Calculated properties

Crystal	System	Functional	Remark	Quadrupole coupling C_Q of ⁶⁷Zn [MHz]	Field-gradient asymmetry η
non-crystalline InGaZnO4 formed by cooling at 270 kelvin per picosecond	Zn atom (neighbours O at 1.93, 1.94, 1.97 and 2.11 Å; nearest metal Ga at 3.08 Å; 2.49 Å from the defect) at interstitial H (charge +1; as a hydroxyl; nearest metals Zn at 2.5 Å, Zn at 2.5 Å, In at 2.7 Å, Ga at 3.0 Å and Ga at 3.0 Å)	LAK on r2SCAN geometries	such values missed their lab check; a learned potential made the glass	20.0	0.45